DFT results

compound & space group & system & theory & remark & net spin moment of the cell [μB] & largest spin moment on one atom [μB] \\
\hline
FrPbF3 & R3c & neutral V_F, 30-atom simulation cell & GGA-PBEsol & - & 1 & 0.191 \\
CdZnSi2P4 & I-4 & Au_Cd, 1-in-5 replacement & GAM & - & 0.905 & 0.161 \\
orthorhombic LaYO3 & Pnma & H substituting for O (4-fold site), 1 in 24 & r²SCAN & - & 1 & 0.092 \\
MgSc2HfO6 & R3 & neutral Sc interstitial, 40-atom cell & r²SCAN & - & 1 & 0.119 \\
Ba3ZrCr2O9 & P-3m1 & neutral V_Ba (site 2 of 2), 30-atom simulation cell & HSE & - & 6 & 2.032 \\
chalcopyrite magnesium germanium phosphide & - & Ni_Ge, 1-in-8 replacement & DFT-LDA & - & 0.027 & 0.008 \\
SrCuO2 & Cmcm & Gd substituting for Sr, 1 in 8 & HSE & - & 12 & 6.936 \\
YSc2GaN4 & Pm & neutral V_N (next to 1 Ga, 1 Sc and 2 Y), 32-atom simulation cell & GGA-PBEsol & doubtful: the moment doesn't fit the electron count, so bands are partly filled on this k-mesh & 0.852 & 0.051 \\
MgO & Fm-3m & Ga substituting for Mg, 1 in 16 & vdW-DF-C09 & doubtful: the moment doesn't fit the electron count, so bands are partly filled on this k-mesh & 0.593 & 0.206 \\
In3GaAl4N8 & P3m1 & neutral Li_i, 48-atom simulation cell & DFT-LDA & doubtful & 0.124 & 0.008 \\
KInTe2 & I4/mcm & neutral Te_In, 32-atom simulation cell & HSE12 & - & 1 & 0.314 \\
BaMgSiS4 & P21/m & Sb_Mg, 1-in-4 replacement & mBJ & - & 1 & 0.371 \\
SbTe & P-3m1 & Co substituting for Sb (site 1 of 3), 1 in 18 & HSE & doubtful & 0.500 & 1.227 \\
HfPtS2Se2 & P3m1 & As_Se (next to 3 Pt), 1-in-8 replacement & DFT-LDA & doubtful & 0.217 & 0.059 \\
cotunnite HfO2 & Pnma & Gd substituting for Hf, 1 in 8 & r²SCAN & - & 6.034 & 6.723 \\
fergusonite yttrium niobate & C2/c & Hf_Y, 1-in-8 replacement & r²SCAN+D3(BJ) & - & 1 & 0.211 \\